First-principles data

Ca1 O5 Ti2 in Cmcm, no. 63 by r2SCAN meta-GGA -> hole effective mass along a 0.91 mₑ, hole effective mass along the c axis 3.0 mₑ, b-axis hole mass mh,b 17 mₑ
Br1 H2 I1 Rb4 in P2/m, no. 10 by r²SCAN+rVV10 -> VB1–VB2 splitting 0.22 eV
Ca1 Mn2 O12 Sr3 Ti2 in Cmm2, no. 35 by HSE06 hybrid DFT -> computed bandgap energy 1.97 eV
Ca1 Ga1 Sc1 in P4/nmm, no. 129 by r2SCAN meta-GGA -> formation energy -0.46 eV per atom